First-principles data

With r2SCAN on HSE06 geometries, we obtain for Rh(In) in bixbyite indium(III) oxide (charge +2, spin 1, on the In site with 6 O at a mean 2.18 Å, about Ci symmetry, nucleus: In with 6 O at 2.10 to 2.45 Å, 3.39 Å from the atom with the most spin, mean of 2 alike) (remark: the isotropic part lacks core polarization) an A_iso(¹¹⁵In) of 3.52 MHz and a ¹¹⁵In dipolar hyperfine coupling T (A∥ = A_iso + 2T) of 3.17 MHz. With ωB97M-V//ωB97X-D3(BJ), we obtain for the gas-phase dissociation ScCl2(OSiMe3)⁺ → ScCl(OSiMe3)⁺ (rearranged) + Cl (remark: not checked against measurements) a dissociation energy D_0 of 1.98 eV. Calculations on the loss of H⁺ from [Co(C₂H₃N₃)₂(H₂O)₄]²⁺ to form [Co(C₂H₂N₃)(C₂H₃N₃)(H₂O)₄]⁺ in aqueous solution (ligand, in any protonation state: 1,2,4-triazole) with ωB97M-V/C-PCM//B3LYP-D4 with no outer waters and a literature proton hydration energy (remark: the same calculation in ωB97M-V/SMD missed its lab check) yield a −log₁₀ Ka (T = 25 °C) of 3.6. Calculations on an F atom (bonded to W, and to Co of the surface; F-W 1.94 Å, F-surface Co 2.14 Å; one of 2 alike) of intact adsorbed WF6 on uncovered (0001) face of cobalt (θ = 1.19 nm⁻²) with PBEsol ΔSCF on r2SCAN+rVV10 geometries (remark: its lab check passed, but had no case like this; partly dissociated, with a bond stretched by over 18%) yield a binding energy of the F 1s photoemission line (zero at the Fermi level, calibrated using one measured line) of 684.40 eV.